Simulation summary

Within r²SCAN+rVV10, ClF6HgP (C2) is found to have a Hg 5d orbital occupancy per atom of 9.9, a VBM-referenced center of mass of the occupied Hg 5d partial DOS of -4.57 eV, a P 3p orbital occupancy per atom of 0.8, a VBM-referenced center of mass of the occupied P 3p partial DOS of -6.44 eV, a Cl 3p orbital occupancy per atom of 5.4 and a VBM-referenced center of mass of the occupied Cl 3p partial DOS of -1.16 eV.
Within r²SCAN+rVV10, ordered K2AgAs0.5P0.5 (Amm2) is found to have a K 3p orbital occupancy per atom of 6.0, a VBM-referenced center of mass of the occupied K 3p partial DOS of -14.54 eV, an Ag 4d orbital occupancy per atom of 9.8, a VBM-referenced center of mass of the occupied Ag 4d partial DOS of -4.08 eV, an As 4s orbital occupancy per atom of 1.7 and a VBM-referenced center of mass of the occupied As 4s partial DOS of -9.59 eV.
the barium cerium indium sulfide Ba3CeInS6 (R-3c) was studied in r²SCAN+rVV10, where its Ba 5p orbital occupancy per atom equals 6.0, its VBM-referenced center of mass of the occupied Ba 5p partial DOS equals -13.52 eV, its Ce 5d orbital occupancy per atom equals 1.8, its Ce 4f orbital occupancy per atom equals 1.2, its VBM-referenced center of mass of the occupied Ce 4f partial DOS equals -0.34 eV and its In 5s orbital occupancy per atom equals 0.9.
the scandium lead carbide Sc3PbC (Pm-3m) was studied in r²SCAN, where its Sc 3d orbital occupancy per atom equals 1.8, its centre of gravity of the occupied Sc 3d states with respect to the Fermi energy equals -2.45 eV, its Pb 6s orbital occupancy per atom equals 1.5, its centre of gravity of the occupied Pb 6s states with respect to the Fermi energy equals -9.56 eV, its Pb 6p orbital occupancy per atom equals 3.4 and its centre of gravity of the occupied Pb 6p states with respect to the Fermi energy equals -2.84 eV.
Within r²SCAN+U+rVV10, the rubidium silver copper chloride Rb2AgCuCl6 (I4/mmm) is found to have a Rb 4p orbital occupancy per atom of 6.0, a centre of gravity of the occupied Rb 4p states with respect to the Fermi energy of -9.41 eV, an Ag 4d orbital occupancy per atom of 9.5, a centre of gravity of the occupied Ag 4d states with respect to the Fermi energy of -3.55 eV, a Cu 3d orbital occupancy per atom of 9.4 and a centre of gravity of the occupied Cu 3d states with respect to the Fermi energy of -3.53 eV.
the sodium manganese telluride Na2MnTe3 (C2/m) was studied in r²SCAN+rVV10, where its Mn 3d orbital occupancy per atom equals 5.5, its centre of gravity of the occupied Mn 3d states with respect to the Fermi energy equals -3.39 eV, its Te 5s orbital occupancy per atom equals 1.8, its centre of gravity of the occupied Te 5s states with respect to the Fermi energy equals -10.77 eV, its Te 5p orbital occupancy per atom equals 4.8 and its centre of gravity of the occupied Te 5p states with respect to the Fermi energy equals -2.25 eV.
Within r²SCAN, the La-Pt-Au compound LaPt2Au3 (Imm2) is found to have a La 5d orbital occupancy per atom of 2.2, a centre of gravity of the occupied La 5d states with respect to the Fermi energy of -3.50 eV, a La 4f orbital occupancy per atom of 0.2, a centre of gravity of the occupied La 4f states with respect to the Fermi energy of -2.57 eV, a Pt 5d orbital occupancy per atom of 9.1 and a centre of gravity of the occupied Pt 5d states with respect to the Fermi energy of -2.87 eV.
Within r²SCAN, Bi2Ge3S6 (C2/m) is found to have a S 3p orbital occupancy per atom of 4.6 and a VBM-referenced center of mass of the occupied S 3p partial DOS of -3.25 eV.
C6H10N6O4 (P-1) was studied in r²SCAN+rVV10, where its N 2p orbital occupancy per atom equals 4.0 and its VBM-referenced center of mass of the occupied N 2p partial DOS equals -4.72 eV.
Within r²SCAN+U, lithium tetrachlorocuprate (C2/m) is found to have a Cu 3d orbital occupancy per atom of 9.3, a VBM-referenced center of mass of the occupied Cu 3d partial DOS of -3.25 eV, a Cl 3p orbital occupancy per atom of 5.6 and a VBM-referenced center of mass of the occupied Cl 3p partial DOS of -1.94 eV.
K2Au3 (Immm) was studied in r²SCAN, where its K 3p orbital occupancy per atom equals 6.0, its centre of gravity of the occupied K 3p states with respect to the Fermi energy equals -15.04 eV, its Au 5d orbital occupancy per atom equals 9.8 and its centre of gravity of the occupied Au 5d states with respect to the Fermi energy equals -4.07 eV.
Within r²SCAN+U, FrCoTaO2F4 (C2) is found to have a Co 3d orbital occupancy per atom of 7.1, a VBM-referenced center of mass of the occupied Co 3d partial DOS of -2.19 eV, a Ta 5d orbital occupancy per atom of 2.3, a VBM-referenced center of mass of the occupied Ta 5d partial DOS of -4.61 eV, an O 2p orbital occupancy per atom of 4.9 and a VBM-referenced center of mass of the occupied O 2p partial DOS of -2.77 eV.
Within r²SCAN, the barium rhodium gold sulfide Ba6RhAu2S (R3) is found to have a S 3p orbital occupancy per atom of 5.5 and a centre of gravity of the occupied S 3p states with respect to the Fermi energy of -3.29 eV.
Within r²SCAN, the Pr-Zn-Sn compound Pr2Zn5Sn (Cmcm) is found to have a Sn 5p orbital occupancy per atom of 3.4 and a centre of gravity of the occupied Sn 5p states with respect to the Fermi energy of -2.16 eV.
Within r²SCAN, the manganese titanium telluride Mn2TiTe4 (C2/m) is found to have a Mn 3d orbital occupancy per atom of 5.4, a centre of gravity of the occupied Mn 3d states with respect to the Fermi energy of -3.83 eV, a Ti 3d orbital occupancy per atom of 2.8, a centre of gravity of the occupied Ti 3d states with respect to the Fermi energy of -2.20 eV, a Te 5s orbital occupancy per atom of 1.8 and a centre of gravity of the occupied Te 5s states with respect to the Fermi energy of -11.57 eV.
the Rh-Ag-In compound RhAgIn2 (P4/mmm) was studied in r²SCAN, where its Rh 4d orbital occupancy per atom equals 8.5, its centre of gravity of the occupied Rh 4d states with respect to the Fermi energy equals -2.39 eV, its Ag 4d orbital occupancy per atom equals 9.8, its centre of gravity of the occupied Ag 4d states with respect to the Fermi energy equals -5.53 eV, its In 5s orbital occupancy per atom equals 1.1 and its centre of gravity of the occupied In 5s states with respect to the Fermi energy equals -6.63 eV.
Within r²SCAN, the titanium niobium boride TiNbB3 (Cmcm) is found to have a Ti 3d orbital occupancy per atom of 2.8, a centre of gravity of the occupied Ti 3d states with respect to the Fermi energy of -3.14 eV, a Nb 4d orbital occupancy per atom of 4.1, a centre of gravity of the occupied Nb 4d states with respect to the Fermi energy of -3.19 eV, a B 2p orbital occupancy per atom of 2.5 and a centre of gravity of the occupied B 2p states with respect to the Fermi energy of -4.96 eV.
Nb4Rh5Ga (Pmmm) was studied in r²SCAN, where its Ga 4p orbital occupancy per atom equals 2.2 and its centre of gravity of the occupied Ga 4p states with respect to the Fermi energy equals -3.89 eV.
Within r²SCAN, TiFe2Co5 (I4/mmm) is found to have a Ti 3d orbital occupancy per atom of 3.0, a centre of gravity of the occupied Ti 3d states with respect to the Fermi energy of -2.68 eV, a Fe 3d orbital occupancy per atom of 6.6, a centre of gravity of the occupied Fe 3d states with respect to the Fermi energy of -3.42 eV, a Co 3d orbital occupancy per atom of 7.8 and a centre of gravity of the occupied Co 3d states with respect to the Fermi energy of -2.82 eV.
Within r²SCAN, the Y-Pd-Zn compound Y2PdZn (P4/mmm) is found to have an Y 4d orbital occupancy per atom of 2.2, a centre of gravity of the occupied Y 4d states with respect to the Fermi energy of -2.01 eV, a Pd 4d orbital occupancy per atom of 9.3, a centre of gravity of the occupied Pd 4d states with respect to the Fermi energy of -3.30 eV, a Zn 3d orbital occupancy per atom of 9.9 and a centre of gravity of the occupied Zn 3d states with respect to the Fermi energy of -7.31 eV.
LaPd6Sb3 (P1) was studied in r²SCAN, where its Sb 5s orbital occupancy per atom equals 1.6, its centre of gravity of the occupied Sb 5s states with respect to the Fermi energy equals -9.84 eV, its Sb 5p orbital occupancy per atom equals 3.3 and its centre of gravity of the occupied Sb 5p states with respect to the Fermi energy equals -3.92 eV.
F5SbSn (Pbcm) was studied in r²SCAN+rVV10, where its Sn 5s orbital occupancy per atom equals 1.8, its VBM-referenced center of mass of the occupied Sn 5s partial DOS equals -2.58 eV, its Sn 5p orbital occupancy per atom equals 0.8, its VBM-referenced center of mass of the occupied Sn 5p partial DOS equals -3.50 eV, its Sb 5s orbital occupancy per atom equals 1.7 and its VBM-referenced center of mass of the occupied Sb 5s partial DOS equals -5.55 eV.
Within r²SCAN, Cl7K2Nb3O5 (C2/c) is found to have a Cl 3p orbital occupancy per atom of 5.5 and a VBM-referenced center of mass of the occupied Cl 3p partial DOS of -1.16 eV.
Within r²SCAN, BaPdSn (P21/c) is found to have a Ba 5p orbital occupancy per atom of 6.0, a centre of gravity of the occupied Ba 5p states with respect to the Fermi energy of -13.95 eV, a Pd 4d orbital occupancy per atom of 9.5, a centre of gravity of the occupied Pd 4d states with respect to the Fermi energy of -3.08 eV, a Sn 5s orbital occupancy per atom of 1.6 and a centre of gravity of the occupied Sn 5s states with respect to the Fermi energy of -7.28 eV.
Within r²SCAN+rVV10, La5Si2Te2 (Cmce) is found to have a Te 5s orbital occupancy per atom of 1.6, a centre of gravity of the occupied Te 5s states with respect to the Fermi energy of -12.03 eV, a Te 5p orbital occupancy per atom of 4.3 and a centre of gravity of the occupied Te 5p states with respect to the Fermi energy of -3.84 eV.
Within r²SCAN+rVV10, La4Se5S (Immm) is found to have a La 5d orbital occupancy per atom of 1.7, a La 4f orbital occupancy per atom of 0.2, a VBM-referenced center of mass of the occupied La 4f partial DOS of -0.98 eV, a Se 4p orbital occupancy per atom of 4.7, a VBM-referenced center of mass of the occupied Se 4p partial DOS of -1.33 eV and a S 3p orbital occupancy per atom of 4.8.
Within r²SCAN, Ag4InGa2 (P1) is found to have an Ag 4d orbital occupancy per atom of 9.8, a centre of gravity of the occupied Ag 4d states with respect to the Fermi energy of -5.24 eV, an In 5s orbital occupancy per atom of 1.3, a centre of gravity of the occupied In 5s states with respect to the Fermi energy of -5.74 eV, an In 5p orbital occupancy per atom of 2.3 and a centre of gravity of the occupied In 5p states with respect to the Fermi energy of -3.51 eV.
the potassium lead scandium oxide K2PbSc2O6 (C2/m) was studied in r²SCAN, where its K 3p orbital occupancy per atom equals 6.0, its VBM-referenced center of mass of the occupied K 3p partial DOS equals -11.78 eV, its Pb 6s orbital occupancy per atom equals 0.9, its VBM-referenced center of mass of the occupied Pb 6s partial DOS equals -6.37 eV, its Pb 6p orbital occupancy per atom equals 0.9 and its VBM-referenced center of mass of the occupied Pb 6p partial DOS equals -2.83 eV.
CrMn2SbN (P4/mmm) was studied in r²SCAN, where its Sb 5p orbital occupancy per atom equals 4.1, its centre of gravity of the occupied Sb 5p states with respect to the Fermi energy equals -3.95 eV, its N 2p orbital occupancy per atom equals 4.4 and its centre of gravity of the occupied N 2p states with respect to the Fermi energy equals -5.39 eV.
NiPt6Cu2 (Fmmm) was studied in r²SCAN, where its Ni 3d orbital occupancy per atom equals 8.6, its centre of gravity of the occupied Ni 3d states with respect to the Fermi energy equals -2.28 eV, its Pt 5d orbital occupancy per atom equals 9.0, its centre of gravity of the occupied Pt 5d states with respect to the Fermi energy equals -3.27 eV, its Cu 3d orbital occupancy per atom equals 9.7 and its centre of gravity of the occupied Cu 3d states with respect to the Fermi energy equals -2.46 eV.
KFeRhSe3 (P-1) was studied in r²SCAN, where its K 3p orbital occupancy per atom equals 6.0, its VBM-referenced center of mass of the occupied K 3p partial DOS equals -14.74 eV, its Fe 3d orbital occupancy per atom equals 6.5, its VBM-referenced center of mass of the occupied Fe 3d partial DOS equals -3.45 eV, its Rh 4d orbital occupancy per atom equals 8.0 and its VBM-referenced center of mass of the occupied Rh 4d partial DOS equals -2.80 eV.
KSb3O4Cl2 (Amm2) was studied in r²SCAN, where its K 3p orbital occupancy per atom equals 6.0, its VBM-referenced center of mass of the occupied K 3p partial DOS equals -11.81 eV, its Sb 5s orbital occupancy per atom equals 1.6, its VBM-referenced center of mass of the occupied Sb 5s partial DOS equals -6.50 eV, its Sb 5p orbital occupancy per atom equals 1.5 and its VBM-referenced center of mass of the occupied Sb 5p partial DOS equals -3.84 eV.